First-principles data

the isolated neutral Ga–Hg diatomic system (most stable electronic state found, E = 0 for the dissociated atoms) was studied in scalar-relativistic r2SCAN (remark: not checked against measurements), where its interatomic potential energy U(r) at r = 0.8 Å equals 524.8 eV, its interatomic potential energy U(r) at r = 0.9 Å equals 325.9 eV, its interatomic potential energy U(r) at r = 1 Å equals 206.7 eV, its interatomic potential energy U(r) at r = 1.1 Å equals 130.8 eV, its interatomic potential energy U(r) at r = 1.2 Å equals 83.30 eV and its interatomic potential energy U(r) at r = 1.3 Å equals 53.32 eV.